Computed values

Li2ZnGeSe4 (Pmn2_1, orthorhombic)
functional: PET-OMAD-S (machine-learned potential)
remark: without LO-TO splitting
highest-frequency Γ mode without LO–TO splitting: 376 1/cm

t-Se, [11-20] axis strained uniaxially by +3%
functional: MACE-MPA-0+D3(BJ) (machine-learned potential)
remark: without LO-TO splitting
highest-frequency Γ mode without LO–TO splitting: 208 1/cm
measured: unstrained Se (trigonal, P3121): highest zone-centre phonon 237 cm⁻¹ (A1 mode, Raman scattering)

Li7Nb12S24 (P-1, triclinic)
functional: MACE-MPA-0 (machine-learned potential)
remark: without LO-TO splitting
highest-frequency Γ mode without LO–TO splitting: 377 1/cm

NbSi3C4 (R3m)
functional: SevenNet-l3i5 (machine-learned potential)
remark: without LO-TO splitting
highest-frequency Γ mode without LO–TO splitting: 806 1/cm